Computed values

* Al5N2AsSb2 in Imm2: optB88-vdW (remark: doubtful: it includes the strain energy of another functional's geometry) heat of formation -0.56 eV atom⁻¹
* hexagonal Ag7Au2 in P-62m: DFT (PBEsol) heat of formation -0.01 eV atom⁻¹
* orthorhombic Pd2PtHf in Cmcm: DFT (r2SCAN) heat of formation -0.97 eV atom⁻¹
* Li2O in P42/mnm: hybrid DFT (HSE06) heat of formation -1.83 eV atom⁻¹ [experiment: Li2O (anti-fluorite, Fm-3m): formation enthalpy = -142.6 kcal/mol (298 K)]
* orthorhombic InMg2Ba6 in Fmmm: PET-OMat-S (machine-learned potential) heat of formation -0.13 eV atom⁻¹
* hexagonal Au3V in P63/mmc: MACE-MPA-0 (machine-learned potential) (remark: not the ground state) heat of formation 0.05 eV atom⁻¹
* Cu3BiSe4 in Pmn21: MS-PBEl (remark: doubtful: it includes the strain energy of another functional's geometry) heat of formation -0.09 eV atom⁻¹
* HfTa2Si2 in P4/mbm: PET-MAD-S 1.6 (machine-learned potential) heat of formation -0.70 eV atom⁻¹
* Zn2AgF5 in Cmcm: PET-MAD-S 1.6 (machine-learned potential) heat of formation -2.23 eV atom⁻¹
* Ta5Nb6Pd in Immm: optPBE-vdW (remark: doubtful: it includes the strain energy of another functional's geometry) heat of formation -0.05 eV atom⁻¹
* tetragonal Ru2NbTi in P4/mmm: PET-OMAD-S (machine-learned potential) heat of formation -0.46 eV atom⁻¹
* orthorhombic Ni3PtFe3Mn in Imm2: DFT (PBEsol) heat of formation -0.06 eV atom⁻¹
* monoclinic Cu2Sb2S5 in C2/m: r2SCAN+D3(BJ) heat of formation -0.27 eV atom⁻¹
* triclinic La4GeP2Se in P-1: DFT (PBEsol) heat of formation -1.50 eV atom⁻¹
* orthorhombic In4TlI5 in Immm: DFT (r2SCAN) heat of formation -0.67 eV atom⁻¹
* monoclinic Ga2AlS3 in Cm: rev-vdW-DF2 heat of formation -0.81 eV atom⁻¹
* hexagonal Zr3Y in P63/mmc: DFT (r2SCAN) heat of formation 0.06 eV atom⁻¹
* tetragonal PdV2 in P4/nmm: r2SCAN+D3(BJ) (remark: doubtful: it includes the strain energy of another functional's geometry) heat of formation -0.19 eV atom⁻¹
* orthorhombic HfAgScSe4 in Imma: LAK (remark: doubtful: it includes the strain energy of another functional's geometry) heat of formation -1.36 eV atom⁻¹
* tetragonal Al5NiPd4 in P4/mmm: hybrid DFT (HSE06) (remark: doubtful: it includes the strain energy of another functional's geometry) heat of formation -0.97 eV atom⁻¹
* orthorhombic Ni2W in Immm: WC (remark: doubtful: it includes the strain energy of another functional's geometry) heat of formation -0.10 eV atom⁻¹
* kermesite (antimony oxysulfide): rev-vdW-DF2 heat of formation -0.75 eV atom⁻¹
* orthorhombic W2Nb in Cmmm: PET-MAD-S 1.6 (machine-learned potential) heat of formation -0.04 eV atom⁻¹
* tetragonal Al2Zn2Ca in I4/mmm: DFT (PBEsol) heat of formation -0.30 eV atom⁻¹
* hexagonal SnCuZr in P-6m2: SCAN+rVV10 (remark: doubtful: it includes the strain energy of another functional's geometry) heat of formation -0.47 eV atom⁻¹
* tetragonal NiCu4Pt2Rh in I4/mmm: DFT (r2SCAN) heat of formation -0.02 eV atom⁻¹
* monoclinic KCs2HSe2O8 in C2/m: LAK (remark: doubtful: it includes the strain energy of another functional's geometry) heat of formation -1.43 eV atom⁻¹
* monoclinic WNb2S6 in C2/m, isolated sheet, 1 layer: r2SCAN-L (remark: doubtful: it includes the strain energy of another functional's geometry) heat of formation -0.98 eV atom⁻¹
* tetragonal ordered Hf0.5Ti0.5Ga2Al3 in I-42m: DFT (PBEsol) heat of formation -0.23 eV atom⁻¹
* CaAg2Se2 in P-3m1: mBEEF (remark: doubtful: it includes the strain energy of another functional's geometry) heat of formation -0.93 eV atom⁻¹
* monoclinic Pt6Rh2Ru in C2/m: PET-OMAD-S (machine-learned potential) heat of formation -0.01 eV atom⁻¹
* orthorhombic ordered Ba0.75Sr0.25MgAg in Amm2: DFT-LDA (remark: doubtful: it includes the strain energy of another functional's geometry) heat of formation -0.17 eV atom⁻¹